According to RPBE on r2SCAN geometries, Bi migration by the vacancy mechanism in CoSi2 (space group Fm-3m) (on Si's site, paired with a vacancy of Si) (remark: not checked against measurements; the host rearranges differently round the pair and the lone vacancy) has a solute–vacancy binding energy (positive = attractive) of 1.28 eV.